orthorhombic In2Al2SbAsP2 (Pmm2), (1,1) superlattice
functional: PBEsol
V/N: 25 Å3/atom

trigonal InBN2 (P3m1)
functional: PBE
remark: doubtful: the cell is unstable against strain in DFT
elastic stiffness constant C11: -219.9 GPa
elastic stiffness constant C12: 552.8 GPa
elastic stiffness constant C13: 101.5 GPa
elastic stiffness constant C33: 530.8 GPa
elastic stiffness constant C44: 30.66 GPa

monoclinic gallium aluminum oxide GaAlO3 (Cm)
functional: PBEsol
a: 12.04 Å
unit cell dimension b: 2.984 Å
c: 5.738 Å
mass density: 4.804 g/cm3
average nearest-neighbor distance: 1.827 Å
β angle of the conventional unit cell: 103.9 deg

trigonal ZrSnS2Te2 (P3m1)
functional: PBE+D3(BJ)
heat of formation: -0.8 eV per atom

InGaSeTe, freestanding sheet, parallel-stacked bilayer with Se in the hollow position
functional: PBE+D3(BJ)
a: 4.043 Å
average nearest-neighbor distance: 2.639 Å
thickness between the outermost atoms: 13.62 Å
spacing d between monolayer centers in the bilayer: 8.378 Å

antiperovskite Ti3InC (Pm-3m)
functional: LDA
density of states within about 0.4 eV of the Fermi energy: 0.721 states/eV per atom

rhombohedral intermetallic Ca3La3Pb2 (R-3m), (1,1) superlattice
functional: PBE
density of states within about 0.4 eV of the Fermi energy: 0.856 states/eV per atom

Sr4TeSe3 (Pm-3m)
functional: PBE
V/N: 33 Å3/atom

TiNbSiGe (Pmm2)
functional: PET-OMat-S (machine-learned potential)
remark: doubtful: it relaxed to a cell whose proportions differ from the given one's by over 8%
Voigt–Reuss–Hill shear modulus: 47.33 GPa
Hill-averaged Young's modulus: 127.0 GPa
ω_max(Γ) of the simulation cell: 375.3 1/cm

tantalum disulfide, freestanding sheet, bilayer, one layer rotated by 180°, S directly above Ta
functional: rev-vdW-DF2
density of states within about 0.2 eV of the Fermi energy: 0.521 states/eV per atom
binding energy per unit area between the two layers: 0.384 J/m2

Sb2SeTe2, freestanding sheet
functional: r2SCAN+D3(BJ)
remark: doubtful: it includes the strain energy of another functional's geometry
heat of formation: -0.1 eV per atom

rhombohedral hafnium zirconium hydride HfZrH4 (R-3m)
functional: LDA
remark: doubtful: it includes the strain energy of another functional's geometry
heat of formation: -0.8 eV per atom

CuAu-ordered AlGaN2 (P-4m2), (1,1) superlattice
functional: PBEsol
electron band mass: 0.25 m₀

trigonal sodium bismuth telluride NaBiTe2 (P3m1)
functional: HSE06
theoretical band gap: 1.4 eV

cadmium iodide, freestanding sheet, bilayer, parallel stacking, I above subsurface I
functional: revPBE+D3(BJ)+SOC
ionization potential (IP): 5.8 eV

rutile tin dioxide
functional: PBE
theoretical band gap: 1.1 eV
experiment: band gap 3.6 eV (tetragonal)